## orthorhombic CoPdGa (space group No. 62)
r2SCAN results
modulus of rigidity: 57 GPa
Young's modulus E: 152 GPa